Calculated properties

Au5Sn (R32) was studied in PBE, where its ΔE_f equals -0.04 eV atom⁻¹. In the lab, Au5Sn (R32) shows a formation enthalpy of -34.8 kJ/mol (ζ′, hcp).
monoclinic KSbCl₂F₂ (C2/c) was studied in r2SCAN+rVV10, where its ΔE_f equals -2.10 eV atom⁻¹.